LDA gives Rb2HgSnSe4 [I-42m] a bulk modulus of 27 GPa.

MACE-MPA-0 (machine-learned potential) gives trigonal Rh₂Al₂Si [P3̄m1] a bulk modulus of 176 GPa.

SevenNet-l3i5 (machine-learned potential) predicts that tetragonal Ce₂Co₂PbGeH₂ [P4mm] has a bulk modulus of 69 GPa.

PET-OMat-S (machine-learned potential) predicts that tetragonal CaMnAs [P4/nmm] (under 4.5 GPa pressure) has a bulk modulus of 87 GPa.